{"compound": "CaIrO3-type sodium magnesium fluoride", "method": "r2SCAN meta-GGA", "density [g cm⁻³]": 3.18, "signed distance to the hull of all other phases (positive above) [meV/atom]": 28, "cohesive energy [eV/atom]": 4.57, "experiment": "NaMgF3 (neighborite, Pnma): density 3.03 g/cm³ (measured specific gravity)"}